DFT results

- Li2TaO3 (C2/m), (010) surface, 4.4 Å film: DFT-LDA E_vac − E_VBM 4.68 eV
- Al2Se3(110) surface (Imm2), 14.5 Å thick film: BLYP E_vac − E_VBM 5.96 eV
- LaBaNO(100) surface (Pca2_1), 11.1 Å thick film: GGA-PBEsol E_vac − E_VBM 2.02 eV
- NaN3 (R-3m), (11-20) surface, 10.9 Å film: TM E_vac − E_VBM 5.31 eV
- Li2BrI (Cm), (010) surface, 6.5 Å film: HISS E_vac − E_VBM 7.52 eV
- Te2Se, 2D sheet: r²SCAN (remark: doubtful) E_vac − E_VBM 5.90 eV
- Bi2Se3 (P21/m), (100) surface, 21.7 Å film: r²SCAN E_vac − E_VBM 5.76 eV
- Al2SbBi(110) surface (I-42d), 8.8 Å thick film: sX-LDA E_vac − E_VBM 4.92 eV
- SnPdAg2F8(110) surface (P-1), 3.7 Å thick film: vdW-DF-cx E_vac − E_VBM 6.39 eV
- B5PAs3Sb(11-20) surface (R3m), 6.8 Å thick film: r2SCAN+D3(BJ)-ATM E_vac − E_VBM 5.38 eV
- LaAuO (P4/nmm), (101) surface, 10.6 Å film: HSE12s E_vac − E_VBM 4.08 eV
- InSrP(100) surface (Pnma), 3.7 Å thick film: DFT-LDA E_vac − E_VBM 3.57 eV